crystal	symmetry	case	theory	remark	result
MgSnAsP	I212121	-	DD-RSH-CAM with spin-orbit coupling	-	calculated energy band gap 1.81 eV
tetragonal AgZn2AlTe4	I-4	-	r²SCAN+rVV10	-	volume 29.2 Å³ per atom
orthorhombic Zr3PbC	Cmcm	-	r2SCAN	-	crystal density 8.39 g/cm³; energy above the convex hull of competing phases -37 meV/atom; atomisation energy per atom 6.18 eV/atom; DOS(EF) 0.45 per eV per atom
orthorhombic ScPtSi	Pnma	-	PBEsol	-	crystal density 9.12 g/cm³; energy above the convex hull of competing phases -48 meV/atom; DOS(EF) 0.39 per eV per atom
orthorhombic ZrNb2C3	Immm	(010) surface plane	r2SCAN	-	specific surface energy 1.60 J m-2
10H-SiC	P3m1	Al_{i} center	r²SCAN, against HSE06's band edges	-	distance of the deepest charge transition level from the closer band edge 0.85 eV
DyCuBi2	P4/nmm	-	r2SCAN	another defect is cheaper	ΔE for the lowest-energy site swap of two unlike atoms 2.60 eV
cubic Ti3Zn3N	Fd-3m	(100) surface plane, slab: large	r2SCAN	-	energy of hydrogen adsorption with the regularized-restored SCAN (r²SCAN) functional -1.111 eV